formula  space group  case  theory  remark  result
C8H2F4O4  C2/m  at a pressure of 4.5 GPa  rVV10  -  calculated bandgap 3.81 eV
TaS2  -  sheet, +2.4% uniaxial strain in its plane, at right angles to a shortest lattice vector  WC  -  vacuum work function 6.07 eV
ordered InP0.5Sb0.5  P3m1  -  WC  doubtful: it includes the strain energy of another functional's geometry  E_f -0.09 eV/atom
Nb2GaSn3  Fdd2  -  r2SCAN+rVV10  -  calculated bandgap 0.00 eV